Computed values

Task: estimate the r²SCAN result for CsCl-type TiCu.
Answer: ratio of absorption cross-section to particle volume for a small sphere suspended in water at wavelengths of 400 to 700 nm 19 μm²/μm³ and ratio of absorption cross-section to particle volume for a small sphere suspended in water at wavelengths of 700 to 1350 nm 8.5 μm²/μm³

Task: estimate the r²SCAN result for Pd3PtAs2 (#36).
Answer: ratio of absorption cross-section to particle volume for a small sphere suspended in water at wavelengths of 400 to 700 nm 17 μm²/μm³ and ratio of absorption cross-section to particle volume for a small sphere suspended in water at wavelengths of 700 to 1350 nm 4.4 μm²/μm³

Task: estimate the r²SCAN result for Er2Mo2C3 (#12).
Answer: ratio of absorption cross-section to particle volume for a small sphere suspended in water at wavelengths of 400 to 700 nm 19 μm²/μm³ and ratio of absorption cross-section to particle volume for a small sphere suspended in water at wavelengths of 700 to 1350 nm 5.9 μm²/μm³

Q: What does r²SCAN give for Ti3Cu4In2 (#164)?
A: The ratio of absorption cross-section to particle volume for a small sphere suspended in water at wavelengths of 400 to 700 nm is 14 μm²/μm³ and the ratio of absorption cross-section to particle volume for a small sphere suspended in water at wavelengths of 700 to 1350 nm is 5.1 μm²/μm³.

Task: estimate the r²SCAN result for ScZrSnC (#186).
Answer: ratio of absorption cross-section to particle volume for a small sphere suspended in water at wavelengths of 400 to 700 nm 15 μm²/μm³ and ratio of absorption cross-section to particle volume for a small sphere suspended in water at wavelengths of 700 to 1350 nm 5.3 μm²/μm³

Q: What does r²SCAN give for Sc5NiRu4 (#123)?
A: The ratio of absorption cross-section to particle volume for a small sphere suspended in water at wavelengths of 400 to 700 nm is 16 μm²/μm³ and the ratio of absorption cross-section to particle volume for a small sphere suspended in water at wavelengths of 700 to 1350 nm is 8.6 μm²/μm³.

Q: What does r²SCAN give for La2Pd6Sb (#12)?
A: The ratio of absorption cross-section to particle volume for a small sphere suspended in water at wavelengths of 400 to 700 nm is 17 μm²/μm³ and the ratio of absorption cross-section to particle volume for a small sphere suspended in water at wavelengths of 700 to 1350 nm is 5.8 μm²/μm³.

Task: estimate the r²SCAN result for Pd6ZnAl (#65).
Answer: ratio of absorption cross-section to particle volume for a small sphere suspended in water at wavelengths of 400 to 700 nm 18 μm²/μm³ and ratio of absorption cross-section to particle volume for a small sphere suspended in water at wavelengths of 700 to 1350 nm 5.0 μm²/μm³

Q: What does r²SCAN give for Zr2Cu4Zn5 (Fmmm)?
A: The ratio of absorption cross-section to particle volume for a small sphere suspended in water at wavelengths of 400 to 700 nm is 17 μm²/μm³ and the ratio of absorption cross-section to particle volume for a small sphere suspended in water at wavelengths of 700 to 1350 nm is 3.5 μm²/μm³.

Task: estimate the r²SCAN result for Pd2ZrIn (#194).
Answer: ratio of absorption cross-section to particle volume for a small sphere suspended in water at wavelengths of 400 to 700 nm 12 μm²/μm³ and ratio of absorption cross-section to particle volume for a small sphere suspended in water at wavelengths of 700 to 1350 nm 9.7 μm²/μm³

Q: What does r²SCAN give for Sr2ZnAl3 (#25)?
A: The ratio of absorption cross-section to particle volume for a small sphere suspended in water at wavelengths of 400 to 700 nm is 26 μm²/μm³ and the ratio of absorption cross-section to particle volume for a small sphere suspended in water at wavelengths of 700 to 1350 nm is 5.5 μm²/μm³.

Q: What does r²SCAN give for Ca2Pd6P (C2/m)?
A: The ratio of absorption cross-section to particle volume for a small sphere suspended in water at wavelengths of 400 to 700 nm is 20 μm²/μm³ and the ratio of absorption cross-section to particle volume for a small sphere suspended in water at wavelengths of 700 to 1350 nm is 6.7 μm²/μm³.

Q: What does r²SCAN give for Zr6P2S (#12)?
A: The ratio of absorption cross-section to particle volume for a small sphere suspended in water at wavelengths of 400 to 700 nm is 15 μm²/μm³ and the ratio of absorption cross-section to particle volume for a small sphere suspended in water at wavelengths of 700 to 1350 nm is 4.8 μm²/μm³.

Q: What does r²SCAN give for YCoSi (#129)?
A: The ratio of absorption cross-section to particle volume for a small sphere suspended in water at wavelengths of 400 to 700 nm is 19 μm²/μm³ and the ratio of absorption cross-section to particle volume for a small sphere suspended in water at wavelengths of 700 to 1350 nm is 7.1 μm²/μm³.

Task: estimate the r²SCAN result for La2NiAgC (#123).
Answer: ratio of absorption cross-section to particle volume for a small sphere suspended in water at wavelengths of 400 to 700 nm 24 μm²/μm³ and ratio of absorption cross-section to particle volume for a small sphere suspended in water at wavelengths of 700 to 1350 nm 7.5 μm²/μm³

Q: What does r²SCAN give for BaNiPdGe2 (#119)?
A: The ratio of absorption cross-section to particle volume for a small sphere suspended in water at wavelengths of 400 to 700 nm is 26 μm²/μm³ and the ratio of absorption cross-section to particle volume for a small sphere suspended in water at wavelengths of 700 to 1350 nm is 6.6 μm²/μm³.

Task: estimate the r²SCAN result for CaMg2Au2In2 (R-3m).
Answer: ratio of absorption cross-section to particle volume for a small sphere suspended in water at wavelengths of 400 to 700 nm 26 μm²/μm³ and ratio of absorption cross-section to particle volume for a small sphere suspended in water at wavelengths of 700 to 1350 nm 5.0 μm²/μm³

Q: What does r2SCAN+rVV10 give for BaAu2AlSe4 (#23)?
A: The ratio of absorption cross-section to particle volume for a small sphere suspended in water at wavelengths of 400 to 700 nm is 7.1 μm²/μm³ and the ratio of absorption cross-section to particle volume for a small sphere suspended in water at wavelengths of 700 to 1350 nm is 7.8 μm²/μm³.

Q: What does r²SCAN give for TbCuSi (P63/mmc)?
A: The ratio of absorption cross-section to particle volume for a small sphere suspended in water at wavelengths of 400 to 700 nm is 22 μm²/μm³ and the ratio of absorption cross-section to particle volume for a small sphere suspended in water at wavelengths of 700 to 1350 nm is 4.7 μm²/μm³.

Task: estimate the r²SCAN result for SrMgZn2Ga (I4mm).
Answer: ratio of absorption cross-section to particle volume for a small sphere suspended in water at wavelengths of 400 to 700 nm 18 μm²/μm³ and ratio of absorption cross-section to particle volume for a small sphere suspended in water at wavelengths of 700 to 1350 nm 5.3 μm²/μm³

Task: estimate the r²SCAN result for Y3NS2 (#164).
Answer: ratio of absorption cross-section to particle volume for a small sphere suspended in water at wavelengths of 400 to 700 nm 43 μm²/μm³ and ratio of absorption cross-section to particle volume for a small sphere suspended in water at wavelengths of 700 to 1350 nm 6.5 μm²/μm³

Q: What does r²SCAN give for Y2Pt4InGe3 (#115)?
A: The ratio of absorption cross-section to particle volume for a small sphere suspended in water at wavelengths of 400 to 700 nm is 20 μm²/μm³ and the ratio of absorption cross-section to particle volume for a small sphere suspended in water at wavelengths of 700 to 1350 nm is 7.6 μm²/μm³.

Q: What does r²SCAN give for Mg4Ni2GaAl (#187)?
A: The ratio of absorption cross-section to particle volume for a small sphere suspended in water at wavelengths of 400 to 700 nm is 14 μm²/μm³ and the ratio of absorption cross-section to particle volume for a small sphere suspended in water at wavelengths of 700 to 1350 nm is 4.1 μm²/μm³.

Q: What does r²SCAN give for Sc4MnZn3 (#123)?
A: The ratio of absorption cross-section to particle volume for a small sphere suspended in water at wavelengths of 400 to 700 nm is 19 μm²/μm³ and the ratio of absorption cross-section to particle volume for a small sphere suspended in water at wavelengths of 700 to 1350 nm is 9.1 μm²/μm³.

Q: What does r²SCAN give for Mg6PtCu2 (Immm)?
A: The ratio of absorption cross-section to particle volume for a small sphere suspended in water at wavelengths of 400 to 700 nm is 16 μm²/μm³ and the ratio of absorption cross-section to particle volume for a small sphere suspended in water at wavelengths of 700 to 1350 nm is 2.4 μm²/μm³.

Task: estimate the r²SCAN result for La3Pd4Sn4 (#71).
Answer: ratio of absorption cross-section to particle volume for a small sphere suspended in water at wavelengths of 400 to 700 nm 17 μm²/μm³ and ratio of absorption cross-section to particle volume for a small sphere suspended in water at wavelengths of 700 to 1350 nm 5.8 μm²/μm³

Task: estimate the r²SCAN result for MnNi3Ga2 (#123).
Answer: ratio of absorption cross-section to particle volume for a small sphere suspended in water at wavelengths of 400 to 700 nm 21 μm²/μm³ and ratio of absorption cross-section to particle volume for a small sphere suspended in water at wavelengths of 700 to 1350 nm 6.3 μm²/μm³

Task: estimate the r²SCAN result for SrIrGa (#187).
Answer: ratio of absorption cross-section to particle volume for a small sphere suspended in water at wavelengths of 400 to 700 nm 15 μm²/μm³ and ratio of absorption cross-section to particle volume for a small sphere suspended in water at wavelengths of 700 to 1350 nm 8.1 μm²/μm³

Q: What does r²SCAN give for Pd3Ag5 (#65)?
A: The ratio of absorption cross-section to particle volume for a small sphere suspended in water at wavelengths of 400 to 700 nm is 23 μm²/μm³ and the ratio of absorption cross-section to particle volume for a small sphere suspended in water at wavelengths of 700 to 1350 nm is 6.9 μm²/μm³.

Q: What does r²SCAN give for SrAu5In2 (#71)?
A: The ratio of absorption cross-section to particle volume for a small sphere suspended in water at wavelengths of 400 to 700 nm is 22 μm²/μm³ and the ratio of absorption cross-section to particle volume for a small sphere suspended in water at wavelengths of 700 to 1350 nm is 3.9 μm²/μm³.

Q: What does r²SCAN give for V6PdAs (#200)?
A: The ratio of absorption cross-section to particle volume for a small sphere suspended in water at wavelengths of 400 to 700 nm is 11 μm²/μm³ and the ratio of absorption cross-section to particle volume for a small sphere suspended in water at wavelengths of 700 to 1350 nm is 2.4 μm²/μm³.

Q: What does r2SCAN+U+rVV10 give for Rb2MnI6 (#225)?
A: The ratio of absorption cross-section to particle volume for a small sphere suspended in water at wavelengths of 400 to 700 nm is 5.5 μm²/μm³ and the ratio of absorption cross-section to particle volume for a small sphere suspended in water at wavelengths of 700 to 1350 nm is 21 μm²/μm³.